Computed values

We ran r²SCAN and r²SCAN+rVV10 on WMoS4 (space group P-6m2) (remark: signs depend on the cell's orientation) and found that its purely electronic Pockels coefficient r22 is 0.21 pm/V.

We ran r²SCAN on Ca2Al2O5 (space group Ima2) (remark: signs depend on the cell's orientation) and found that its purely electronic Pockels coefficient r33 is -0.16 pm/V, its purely electronic Pockels coefficient r13 is 0.06 pm/V, its purely electronic Pockels coefficient r51 is 0.06 pm/V, its purely electronic Pockels coefficient r23 is 0.08 pm/V and its purely electronic Pockels coefficient r42 is 0.08 pm/V.

When Cs2Al2Si3O10 (space group Fdd2) is calculated with r²SCAN (remark: signs depend on the cell's orientation), the purely electronic Pockels coefficient r33 is 0.06 pm/V, the purely electronic Pockels coefficient r23 is 0.10 pm/V, the purely electronic Pockels coefficient r13 is -0.12 pm/V, the purely electronic Pockels coefficient r42 is 0.09 pm/V and the purely electronic Pockels coefficient r51 is -0.12 pm/V.

We ran r²SCAN on CdZnS2 (space group Cm) (remark: signs depend on the cell's orientation) and found that its purely electronic Pockels coefficient r11 is -1.81 pm/V, its purely electronic Pockels coefficient r42 is 1.44 pm/V, its purely electronic Pockels coefficient r23 is 1.46 pm/V, its purely electronic Pockels coefficient r31 is 1.09 pm/V, its purely electronic Pockels coefficient r53 is 1.11 pm/V and its purely electronic Pockels coefficient r33 is -0.96 pm/V.

We ran r²SCAN on SrGeOSe2 (space group P212121) (remark: signs depend on the cell's orientation) and found that its purely electronic Pockels coefficient r63 is 0.27 pm/V, its purely electronic Pockels coefficient r41 is 0.24 pm/V and its purely electronic Pockels coefficient r52 is 0.29 pm/V.

We ran r²SCAN on Zn2SiS4 (space group I-42m) (remark: signs depend on the cell's orientation) and found that its purely electronic Pockels coefficient r41 is -1.76 pm/V and its purely electronic Pockels coefficient r63 is -1.79 pm/V.

We ran r²SCAN on FeZrTe (space group F-43m) (remark: signs depend on the cell's orientation) and found that its purely electronic Pockels coefficient r41 is 0.53 pm/V.

When Na2TiF6 (space group P321) is calculated with r²SCAN (remark: signs depend on the cell's orientation), the purely electronic Pockels coefficient r41 is 0.00 pm/V and the purely electronic Pockels coefficient r11 is -0.02 pm/V.

When La3AgGeS7 (space group P63) is calculated with r²SCAN (remark: signs depend on the cell's orientation), the purely electronic Pockels coefficient r51 is -0.49 pm/V, the purely electronic Pockels coefficient r33 is 0.28 pm/V, the purely electronic Pockels coefficient r13 is -0.49 pm/V and the purely electronic Pockels coefficient r41 is 0.00 pm/V.

We ran r²SCAN on Ba2Ga2SiO7 (space group P21) (remark: signs depend on the cell's orientation) and found that its purely electronic Pockels coefficient r32 is -0.01 pm/V, its purely electronic Pockels coefficient r52 is -0.05 pm/V, its purely electronic Pockels coefficient r63 is -0.05 pm/V, its purely electronic Pockels coefficient r41 is -0.05 pm/V, its purely electronic Pockels coefficient r22 is 0.11 pm/V and its purely electronic Pockels coefficient r61 is 0.06 pm/V.

We ran r²SCAN on GeSiON2 (space group P21) (remark: signs depend on the cell's orientation) and found that its purely electronic Pockels coefficient r22 is -0.79 pm/V, its purely electronic Pockels coefficient r32 is 0.36 pm/V, its purely electronic Pockels coefficient r61 is 0.60 pm/V, its purely electronic Pockels coefficient r12 is 0.66 pm/V, its purely electronic Pockels coefficient r43 is 0.34 pm/V and its purely electronic Pockels coefficient r52 is 0.01 pm/V.

When Ca4Sb2S (space group I-42d) is calculated with r²SCAN and r²SCAN+rVV10 (remark: signs depend on the cell's orientation), the purely electronic Pockels coefficient r63 is 0.21 pm/V and the purely electronic Pockels coefficient r41 is 0.20 pm/V.

We ran r²SCAN and r²SCAN+rVV10 on WSe2 (space group P-6m2) (remark: signs depend on the cell's orientation) and found that its purely electronic Pockels coefficient r22 is -0.19 pm/V.

We ran r²SCAN on rhombohedral potassium niobate (space group R3m) (remark: signs depend on the cell's orientation) and found that its purely electronic Pockels coefficient r33 is -3.52 pm/V, its purely electronic Pockels coefficient r51 is -2.15 pm/V, its purely electronic Pockels coefficient r13 is -1.97 pm/V and its purely electronic Pockels coefficient r22 is 0.85 pm/V.

We ran r²SCAN and r²SCAN+rVV10 on magnesium telluride (MgTe) (space group R3m) (remark: signs depend on the cell's orientation) and found that its purely electronic Pockels coefficient r33 is -1.65 pm/V, its purely electronic Pockels coefficient r51 is 0.85 pm/V, its purely electronic Pockels coefficient r13 is 0.86 pm/V and its purely electronic Pockels coefficient r22 is -0.47 pm/V.

We ran r²SCAN on YScGe2O7 (space group C2) (remark: signs depend on the cell's orientation) and found that its purely electronic Pockels coefficient r43 is -0.10 pm/V, its purely electronic Pockels coefficient r32 is -0.10 pm/V, its purely electronic Pockels coefficient r61 is 0.30 pm/V, its purely electronic Pockels coefficient r52 is 0.18 pm/V, its purely electronic Pockels coefficient r22 is 0.14 pm/V and its purely electronic Pockels coefficient r63 is 0.18 pm/V.

When ZnSiAsP (space group Cc) is calculated with r²SCAN (remark: signs depend on the cell's orientation), the purely electronic Pockels coefficient r23 is -2.57 pm/V, the purely electronic Pockels coefficient r13 is 2.56 pm/V, the purely electronic Pockels coefficient r42 is -2.53 pm/V, the purely electronic Pockels coefficient r51 is 2.53 pm/V, the purely electronic Pockels coefficient r11 is -0.44 pm/V and the purely electronic Pockels coefficient r21 is 0.08 pm/V.

When MgInAlSe4 (space group I-4) is calculated with r²SCAN and r²SCAN+rVV10 (remark: signs depend on the cell's orientation), the purely electronic Pockels coefficient r41 is -2.45 pm/V, the purely electronic Pockels coefficient r63 is -2.53 pm/V, the purely electronic Pockels coefficient r51 is -0.21 pm/V and the purely electronic Pockels coefficient r13 is -0.22 pm/V.

When MgInGaSe4 (space group I-4) is calculated with r²SCAN and r²SCAN+rVV10 (remark: signs depend on the cell's orientation), the purely electronic Pockels coefficient r41 is 2.85 pm/V, the purely electronic Pockels coefficient r63 is 2.98 pm/V, the purely electronic Pockels coefficient r13 is 0.02 pm/V and the purely electronic Pockels coefficient r51 is 0.02 pm/V.

We ran r²SCAN and r²SCAN+rVV10 on KSnAs (space group P63mc) (remark: signs depend on the cell's orientation) and found that its purely electronic Pockels coefficient r33 is 7.29 pm/V, its purely electronic Pockels coefficient r51 is 0.20 pm/V and its purely electronic Pockels coefficient r13 is 0.12 pm/V.

When BaAl2O(BO3)2 (space group R32) is calculated with r²SCAN (remark: signs depend on the cell's orientation), the purely electronic Pockels coefficient r11 is 0.73 pm/V and the purely electronic Pockels coefficient r41 is 0.00 pm/V.

We ran r²SCAN and r²SCAN+rVV10 on rhombohedral perovskite cesium germanium triiodide (remark: signs depend on the cell's orientation) and found that its purely electronic Pockels coefficient r51 is -8.28 pm/V, its purely electronic Pockels coefficient r22 is 5.77 pm/V, its purely electronic Pockels coefficient r13 is -8.14 pm/V and its purely electronic Pockels coefficient r33 is -3.77 pm/V.

We ran r²SCAN on Ba4Nb2TeO12 (space group R3m) (remark: signs depend on the cell's orientation) and found that its purely electronic Pockels coefficient r51 is -0.35 pm/V, its purely electronic Pockels coefficient r33 is -0.88 pm/V, its purely electronic Pockels coefficient r13 is -0.32 pm/V and its purely electronic Pockels coefficient r22 is 0.35 pm/V.

We ran r²SCAN on wurtzite-stannite copper zinc germanium sulfide (remark: signs depend on the cell's orientation) and found that its purely electronic Pockels coefficient r33 is -3.20 pm/V, its purely electronic Pockels coefficient r23 is 0.83 pm/V, its purely electronic Pockels coefficient r42 is 0.81 pm/V, its purely electronic Pockels coefficient r51 is -0.07 pm/V and its purely electronic Pockels coefficient r13 is -0.08 pm/V.